DFT results

Crystal & Symmetry & Method & Net magnetic moment [μB/atom] \\
\hline
TiWRe & Cmcm & r2SCAN meta-GGA & 0.0 \\
SbTe2 & P-3m1 & vdW-DF3-opt2 & 0.0 \\